Calculated properties

formula; system; method; remark; ¹⁷O QCC (C_Q) [MHz]; η (EFG)
low-density amorphous structure of InGaZnO4 at 5.53 grams per cubic centimetre; O atom (bonded to 1 In, 1 Ga and 1 Zn at 1.84 to 2.04 Å), defect-free, quenched sample 7; r2SCAN meta-GGA; "such values missed their lab check; a learned potential made the glass"; 5.69; 0.35